Computed values

YScCu in P4/nmm / DFT-LDA (remark: doubtful: it includes the strain energy of another functional's geometry) / energy of formation: -0.15 eV per atom
Fe4GaAl5 in P4/mmm / PBEsol+DMFT / theoretical band gap: 0.00 eV
TaMoN in R3m, (11-20) surface, 4.4 Å film / HSE06 hybrid DFT / theoretical band gap: 0.00 eV
Ta2Se in P4/nmm, Cd-on-Ta substitution (13-fold site), 1 out of 16 / HSE06 hybrid DFT / density of states within about 0.4 eV of the Fermi level: 0.334 states/eV per atom
RaCaScSbO6 in F-43m / PET-MAD-S 1.6 (machine-learned potential) (remark: doubtful: the cell and its end members may not have kept one structure) / energy of mixing from Ra2ScSbO6 and Ca2ScSbO6 in the Fm-3m structure: 23.46 meV/atom
Ba2PtCuSb2 in P-6m2, neutral Cu monovacancy, 24-site supercell / r²SCAN+SOC / density of states within about 0.4 eV of the Fermi level: 0.459 states/eV per atom
MgZnSi2P4 in I-4, Sn-on-P substitution, 1 out of 16 / BEEF-vdW / theoretical gap between filled and empty levels: 0.052 eV
zinc aluminate spinel / GW (G0W0 from r²SCAN) / theoretical widest gap near the Fermi level: 6.829 eV / theoretical gap between filled and empty levels: 6.829 eV
CaMg6Cu6 in P6/mmm, neutral Mg monovacancy (15-fold site), 39-site supercell / DFT-LDA / density of states within about 0.4 eV of the Fermi level: 0.436 states/eV per atom
Nb3VTe8 in R-3m, sheet, 1 layer / rVV10 (remark: not the ground state) / work function: 4.75 eV
Ba2PdSn6 in P-3m1, (10-10) surface, t_film = 17.8 Å / r2SCAN meta-GGA / density of states within about 0.2 eV of the Fermi level: 0.325 states/eV per atom
GaAl6P6As in R3m, neutral Al monovacancy (site 3 of 6), vs. pure elements, 42 atoms/cell / r2SCAN meta-GGA / defect formation energy: 5.41 eV
Ta6AlGe in Pm-3, As-on-Ge substitution, 1 out of 4 / r²SCAN+SOC / substitution energy: -0.21 eV
zinc diphosphide in Pna2_1 / HSE06 hybrid DFT (remark: doubtful: it includes the strain energy of another functional's geometry) / energy of formation: -0.31 eV per atom [observed: ZnP2 (phase not stated): formation enthalpy = -101.7 kJ/mol (298 K)]
Zr8C3N2 in C2/m, neutral O interstitial, 26-atom cell / HSE06 hybrid DFT / density of states within about 0.4 eV of the Fermi level: 0.294 states/eV per atom
BaSiGe in P2/c / PET-OMat-S (machine-learned potential) / volume: 27.3 Å³ per atom
cadmium(II) iodide in P-3m1, 2D form, 2-layer / mBEEF / electron affinity: 3.97 eV
FeCoPBr in Pmm2, 2D form, 1-layer-thick film / rev-vdW-DF2 / cleavage energy: 0.50 J/m²
Mg2Pt5Sb in Pbam, Pb-on-Sb substitution, 1 out of 4 / r²SCAN+rVV10+SOC / density of states within about 0.4 eV of the Fermi level: 0.323 states/eV per atom
Au5CuBi in P4/mmm, Ag-on-Cu substitution, 1 out of 4 / PET-OMat-S (machine-learned potential) / substitution energy: -0.05 eV
RbK3Na2As2 in P3m1 / r²SCAN+rVV10 / energy of formation: -0.50 eV per atom
rubidium monouranate in I4/mmm, (100) surface, t_film = 4.3 Å / HSE06 hybrid DFT / theoretical smallest direct gap: 3.721 eV
RuCu4Al2 in I4mm / r2SCAN meta-GGA / lattice constant a: 2.680 Å / lattice constant c: 25.05 Å / density: 7.550 g/cm³ / mean distance to the nearest neighbour: 2.544 Å / mean distance from Cu to its 12 nearest neighbours: 2.594 Å
calcium selenate in Cmce, vanadium-on-Se substitution, 1 out of 4 / DFT (PBEsol) / net spin moment of the cell: 1 μB / largest spin moment on one atom: 0.201 μB
InGaAl3Sb5 in Imm2, (010) surface, t_film = 4.4 Å / mBEEF / theoretical band gap: 1.25 eV
Ca3SiO in Imma, S-on-Si substitution, 1 out of 6 / r2SCAN meta-GGA / lattice constant a: 6.621 Å / lattice constant b: 9.381 Å / lattice constant c: 6.646 Å / mean distance from the doped site to its 12 nearest neighbours: 3.380 Å / change in volume per atom: -0.503 %
KVS2O8 in R-3, neutral native S interstitial, 36-site supercell / r²SCAN+D3(BJ) / net spin moment of the cell: 6 μB / largest spin moment on one atom: 1.663 μB
Nb2Fe in I4/mmm, (100) surface, 6.2 Å film / r2SCAN meta-GGA / surface energy: 2.54 J/m²
In3Al3P4Sb2 in P1, neutral In on the Sb site (next to 1 Al and 3 In), vs. pure elements, 24 atoms/cell / DFT (PBEsol) / defect formation energy: 1.47 eV
Ti2V4MoWSi4 in Cm / r²SCAN+SOC (remark: doubtful: it includes the strain energy of another functional's geometry) / energy of mixing from TiV2WSi2 and TiV2MoSi2 in the Amm2 structure: 0.166 meV/atom
ScInAlN3 in C2/c / PET-OMat-S (machine-learned potential) / bulk modulus: 197 GPa
YNbSi in P4/nmm, (100) surface, t_film = 13.9 Å / DFT-LDA / density of states within about 0.2 eV of the Fermi level: 1.063 states/eV per atom